[r2SCAN shifted to the HSE06 gap] KBeP3O9 (space group P2_12_12_1, no. 19): refractive index at long wavelengths = 1.51, electronic permittivity = 2.29, refractive index at 589 nm = 1.52, birefringence at long wavelengths = 0.017, birefringence at 589 nm = 0.017, Abbe number = 87
[r2SCAN+rVV10] Sr2CaPd4Bi3 (space group P-4m2): colour CIELAB (L*) = 71, colour CIELAB (a*) = 8, colour CIELAB (b*) = 4, colour CIELAB (C*) = 9
[r2SCAN+rVV10 shifted to the HSE06 gap] Ca2MgBi2 (space group Ibam, no. 72): refractive index at 589 nm (along a) = 4.36, refractive index at 589 nm (along b) = 4.21, refractive index at 589 nm (along c) = 4.37
[DFT (r2SCAN)] AgZn2 (space group Cmcm, no. 63): interband ε2 (3 eV) = 16, interband ε2 (5 eV) = 2.8
[DFT (r2SCAN)] BaSr6Ca (space group C2/m, no. 12): volume = 56.0 Å³ per atom
[DFT (r2SCAN)] Fe5Rh4Pd (space group P4/mmm, no. 123): magnetisation = 1.82 T, spin polarisation at Fermi level = -83 %
[r2SCAN+rVV10 shifted to the HSE06 gap] NaCuInBr6 (space group C2, no. 5): calculated onset above band gap = 0.06 eV, onset of direct absorption at 10 per μm = 2.72 eV, direct absorption at 589 nm = 7.3 per μm, efficiency of an ideal solar cell 0.5 μm thick by direct absorption = 19.0 %
[DFT (r2SCAN)] CsLaTa2O7 (space group P4/mmm): nearest neighbours (Ta–O) = 1.78 Å, nearest neighbours (La–O) = 2.69 Å, nearest neighbours (Cs–O) = 3.21 Å